Simulation summary

RPBE//rev-vdW-DF2 predicts that the reaction Ni(CH2CHCH2)(Cp)* → Ni(CH2CCH2)(Cp)* + H* on Ni-terminated δ-Ni2Si(100) (axes b < a < c) precovered with 3.8 Cl per nm² (1.05 nm² of surface per periodic cell) (remark: the layer rearranges into a higher form than its reference, and a lower one may exist; the reactant is unbound in this method, so this means little) has an activation barrier relative to the adsorbed reactant of 1.31 eV.
r2SCAN+rVV10//rev-vdW-DF2 predicts that the splitting of surface-bound AlH(N(CH3)2) into surface-bound AlH and N(CH3)2 fragments on the Al-terminated (10-11) face of Ni2Al3 (remark: the same calculation in rev-vdW-DF2 missed its lab check) has an activation barrier relative to the adsorbed reactant of 0.78 eV.
rev-vdW-DF2 predicts that the reaction HI* → H* + I* on Rh(111) precovered with 1.3 hfac per nm² (1.57 nm² cell, hfac: hexafluoroacetylacetonate) (remark: this method missed its lab check on clean surfaces' barriers; the saddle is mainly another motion than the bond's breaking) has an activation barrier relative to the adsorbed reactant of 0.04 eV and a reverse activation barrier from the separately adsorbed products of 1.89 eV.
r2SCAN+rVV10//rev-vdW-DF2 gives the reaction Al(C2H5)(Cp)* → Al(C2H5)* + (Cp)* on Al/Cu-terminated η2-CuAl(001) (axes b < c < a) (remark: the same calculation in rev-vdW-DF2 missed its lab check) an activation barrier relative to the adsorbed reactant of 0.09 eV.
rev-vdW-DF2 gives the reaction Ni(tmeda)Cl2* → NiCl2* + tmeda* on Al/Ni-terminated NiAl(110) precovered with 11.0 H per nm² (1.64 nm² cell, tmeda: tetramethylethylenediamine) (remark: this method missed its lab check on clean surfaces' barriers; only an estimate, as no saddle converged) an activation barrier relative to the adsorbed reactant of 0.65 eV.
r2SCAN+rVV10//rev-vdW-DF2 predicts that N2O* → N2* + O* on Ru(0001) already carrying 2.0 × 10¹⁴ CH2CHCHCH2/cm² (1.02 nm² of surface per periodic cell) (remark: the same calculation in rev-vdW-DF2 missed its lab check on clean surfaces' barriers) has an activation barrier relative to the adsorbed reactant of 0.21 eV, a reverse activation barrier from the separately adsorbed products of 2.99 eV and an ETS relative to the gas-phase reactant of -1.46 eV.
rev-vdW-DF2 gives the reaction AlH3(N(CH3)3)* → AlH2(N(CH3)3)* + H* on Al-terminated Al3Ti(110) precovered with 3.6 N(CH3)2 per nm² (1.4 nm² of surface per periodic cell) (remark: this method missed its lab check on clean surfaces' barriers; an adsorbed state may be short-lived; it may split as it lands; the layer rearranges into a higher form than its reference, and a lower one may exist) an activation barrier relative to the adsorbed reactant of 0.37 eV.
RPBE//rev-vdW-DF2 predicts that NH2* → NH* + H* on Al/Ru-terminated RuAl(110) has an activation barrier relative to the adsorbed reactant of 0.90 eV.
r2SCAN+rVV10//rev-vdW-DF2 gives the reaction H2* → 2 H* on Mo(110) precovered with 1.7 PhMe per nm² (1.75 nm² of surface per periodic cell) (remark: the same calculation in rev-vdW-DF2 missed its lab check on clean surfaces' barriers; the search may have missed a lower arrangement of the layer) an activation barrier relative to the adsorbed reactant of 0.00 eV, a reverse activation barrier from the separately adsorbed products of 1.20 eV and an ETS relative to the gas-phase reactant of -0.43 eV.
RPBE//rev-vdW-DF2 predicts that SiH3CH3(ads) → SiH2CH3(ads) + H(ads) on CoSi2(111) (Si termination, Co precoverage 5.4 nm⁻²) (1.12 nm² of surface per periodic cell) (remark: an adsorbed state may be short-lived; it may split as it lands; the saddle has no imaginary mode on a rigid slab) has an activation barrier relative to the adsorbed reactant of 0.02 eV.
rev-vdW-DF2 predicts that Al(C2H5)Cl* splitting into AlCl* and C2H5* on the (110) facet of D0₂₃-ZrAl3, Al-terminated (remark: this method missed its lab check; the top lies below the separated reactants or products) has an activation barrier relative to the adsorbed reactant of 0.39 eV.
rev-vdW-DF2 gives the reaction N2O* → N2* + O* on Ir(111) precovered with 2.5 Me-amd per nm² (1.61 nm² cell, Me-amd: N,N'-dimethylacetamidinate) (remark: this method missed its lab check on clean surfaces' barriers) an activation barrier relative to the adsorbed reactant of 0.04 eV, a reverse activation barrier from the separately adsorbed products of 1.89 eV and an ETS relative to the gas-phase reactant of -1.02 eV.
r2SCAN+rVV10//rev-vdW-DF2 gives the surface reaction CoH(PF3)4(ads) → Co(PF3)4(ads) + H(ads) on Co/Si-terminated CoSi(100) with 14.1 Si adatoms per nm² (1.56 nm² of surface per periodic cell) (remark: the same calculation in rev-vdW-DF2 missed its lab check on clean surfaces' barriers; the surface itself rearranges; the slab's lower magnetic state isn't used) an activation barrier relative to the adsorbed reactant of 0.35 eV and an ETS relative to the gas-phase reactant of -0.34 eV.
optB88-vdW//rev-vdW-DF2 predicts that the reaction Hf(N(CH3)2)2Cp(NH)* → Hf(N(CH3)2)Cp(NH)* + N(CH3)2* on Hf/N-terminated HfN(100) (remark: the same calculation in rev-vdW-DF2 missed its lab check) has an activation barrier relative to the adsorbed reactant of 0.48 eV.
RPBE//rev-vdW-DF2 gives the reaction Ta((CH3)3CNH2)(NH)* → Ta(NH)* + (CH3)3CNH2* on N-terminated ε-TaN(10-11) an activation barrier relative to the adsorbed reactant of 0.96 eV.
RPBE//rev-vdW-DF2 gives CH3NH2* → CH3NH* + H* on Si/Ti-terminated Ti5Si3(0001) (remark: the program warned about an electronic state) an activation barrier relative to the adsorbed reactant of 1.03 eV and an ETS relative to the gas-phase reactant of 0.18 eV.